{"compound": "IrNiW2", "space_group": "Pmmm", "method": "DFT (r2SCAN)", "Re εr at 633 nm wavelength": 0.49, "ε2 at 633 nm": 35}
{"compound": "CoIr2", "space_group": "Pnma", "method": "DFT (r2SCAN)", "electronic DOS at the Fermi energy [per eV per atom]": 1.01}
{"compound": "Br4NdTl", "space_group": "C2/c", "method": "r2SCAN+rVV10", "effective electron mass at 4° to the c direction [m_e]": 1.3, "electron effective mass along the b axis [m_e]": 7.8, "electron effective mass m* along a direction tilted 4° from the reciprocal axis a* [m_e]": 20}
{"compound": "Y2RhIr3P4", "space_group": "P-4m2", "method": "DFT (r2SCAN)", "ħω_p [eV]": 3.53, "rms electron group velocity at EF [×10⁵ m/s]": 4.21, "product of resistivity and mean free path [×10⁻¹⁶ Ω m²]": 18.9, "ħω_p,min [eV]": 2.91, "maximum Drude plasma frequency [eV]": 3.81, "ρλ product along the best axis [×10⁻¹⁶ Ω m²]": 16.7}